Computed values

transition-state theory on r²SCAN+rVV10 run on bare Cu(111) slab, tricarbonyl(trimethylenemethane)ruthenium adsorbed on a full inhibitor layer of hexanethiol (bound by HexSH → C6H13S* + ½ H2; 6.1 per nm²), less one molecule per cell,, 1.48 nm² supercell (remark: not checked against measurements; with estimated vibrations) finished: log10 k_des (k_des in s⁻¹) for desorption of the intact molecule at 150 °C = 12.2
transition-state theory on ωB97M-V//r²SCAN+rVV10 run on SiOCH model surface of methylated a-SiO2 (2.8 Si-CH3/nm², 1.4 OH/nm²), tricarbonyl(2,3-dimethylbutadiene)ruthenium adsorbed on a full inhibitor layer of acetic acid (bound by AcOH + OH* → C2H3O2* + H2O; 0.7 per nm²), 1.45 nm² supercell (remark: not checked against measurements; one patch of a glass that a learned potential made; the slab may have a lower form; with estimated vibrations) finished: log10 k_des (k_des in s⁻¹) for desorption of the intact molecule at 150 °C = 11.7
transition-state theory on r²SCAN+rVV10 run on bare Ru(0001) slab, (diisopropylamino)silane adsorbed on a full inhibitor layer of (dimethylamino)trimethylsilane (bound by SiMe3(NMe2) → SiC5H14N* + ½ H2; 1.9 per nm²), 1.57 nm² supercell (remark: not checked against measurements; with estimated vibrations) finished: log10 k_des (k_des in s⁻¹) for desorption of the intact molecule at 150 °C = 12.5
transition-state theory on rev-vdW-DF2//r²SCAN+rVV10 run on bare TiN(100), bis(ethylcyclopentadienyl)ruthenium adsorbed on a full inhibitor layer of pyridine (bound by pyridine → C5H4N* + ½ H2; 4.5 per nm²), less one molecule per cell,, 1.78 nm² cell (remark: not checked against measurements; its electronic state is in doubt; with estimated vibrations) finished: log10 k_des (k_des in s⁻¹) for desorption of the intact molecule at 150 °C = 12.7
transition-state theory on r²SCAN+rVV10 run on amorphous HfO2 film surface with an areal OH density of 6.7/nm², tetrakis(dimethylamido)hafnium adsorbed on a full inhibitor layer of aniline (bound by aniline + OH* → C6H6N* + H2O; 4.2 per nm²), 1.19 nm² supercell (remark: not checked against measurements; one patch of a glass that a learned potential made; with estimated vibrations) finished: log10 k_des (k_des in s⁻¹) for desorption of the intact molecule at 150 °C = 11.9
transition-state theory on optB88-vdW//r²SCAN+rVV10 run on amorphous Si3N4, surface groups: 4.3 NH2/nm² + 4.3 NH/nm², HfCl4 adsorbed on a full inhibitor layer of pivalic acid (bound by tBuCOOH + NH2* → C5H9O2* + NH3; 3.4 per nm²), 1.16 nm² supercell (remark: not checked against measurements; one patch of a glass that a learned potential made; the slab has a lower form; with estimated vibrations) finished: log10 k_des (k_des in s⁻¹) for desorption of the intact molecule at 150 °C = 11.8, log10 k_des (k_des in s⁻¹) for desorption of the intact molecule at 250 °C = 12.7
transition-state theory on HSE06-D3(BJ)//r²SCAN+rVV10 run on Si(110) covered by a monolayer of hydrogen (one atom bound to each uppermost Si), B2H6 adsorbed, 1.25 nm² supercell (remark: not checked against measurements) finished: log10 k_des (k_des in s⁻¹) for desorption of the intact molecule at 150 °C = 12.8
transition-state theory on optB88-vdW//r²SCAN+rVV10 run on bare W(110) slab, bis(ethylcyclopentadienyl)ruthenium adsorbed on a full inhibitor layer of acetic acid (bound by AcOH → C2H3O2* + ½ H2; 7.4 per nm²), 1.48 nm² supercell (remark: not checked against measurements; with estimated vibrations) finished: log10 k_des (k_des in s⁻¹) for desorption of the intact molecule at 150 °C = 10.8, log10 k_des (k_des in s⁻¹) for desorption of the intact molecule at 250 °C = 12.3
transition-state theory on optB88-vdW//r²SCAN+rVV10 run on amorphous Al2O3 film surface with an areal OH density of 7.2/nm², bis(cyclopentadienyl)dihydridomolybdenum adsorbed on a full inhibitor layer of aniline (bound by aniline + OH* → C6H6N* + H2O; 4.5 per nm²), 1.11 nm² supercell (remark: not checked against measurements; one patch of a glass that a learned potential made; the slab has a lower form; with estimated vibrations) finished: log10 k_des (k_des in s⁻¹) for desorption of the intact molecule at 150 °C = 10.7, log10 k_des (k_des in s⁻¹) for desorption of the intact molecule at 250 °C = 11.9, log10 k_des (k_des in s⁻¹) for desorption of the intact molecule at 350 °C = 12.7
transition-state theory on HSE06-D3(BJ)//r²SCAN+rVV10 run on amorphous Ta2O5 film surface with an areal OH density of 4.7/nm², MoO2Cl2 adsorbed on a full inhibitor layer of aniline (bound by aniline + OH* → C6H6N* + H2O; 3.9 per nm²), 1.27 nm² supercell (remark: not checked against measurements; one patch of a glass that a learned potential made; the slab has a lower form; with estimated vibrations) finished: log10 k_des (k_des in s⁻¹) for desorption of the intact molecule at 250 °C = 11.3, log10 k_des (k_des in s⁻¹) for desorption of the intact molecule at 400 °C = 12.5, log10 k_des (k_des in s⁻¹) for desorption of the intact molecule at 550 °C = 13.2